Computed values

According to PBEsol, monoclinic hafnium oxide [P2$_{1}$/c] (remark: doubtful: it includes the strain energy of another functional's geometry) has a ΔE vs. fluorite phase of -69.33 meV atom⁻¹.